Calculated properties

| Crystal | Case | Functional | Remark | N 1s BE (vs. E_vac of the adsorbate-free surface, one-point calibration to experiment) [eV] | N 1s chemical shift referenced to the substrate's own N 1s line [eV] | N 1s BE shift from the substrate line (initial-state part only) [eV] | Final-state contribution to the N 1s core-level shift relative to the substrate peak [eV] |
|---|---|---|---|---|---|---|---|
| β-Si3N4 (10-10) surface without adsorbates | surface N atom (bonded to 3 Si; 2.0 Å below the adsorbate-free surface's top heavy atom; N-Si 1.74 to 1.77 Å) beside reacted HfCl4 (split into Cl2Hf (on N and Si) and 2 × Cl (on Si)), coverage 0.76 × 10¹⁴ cm⁻² | r²SCAN ΔSCF on r²SCAN+rVV10 geometries | its lab check passed, but had no case like this; other products may be lower | 402.69 | -0.82 | -0.72 | -0.10 |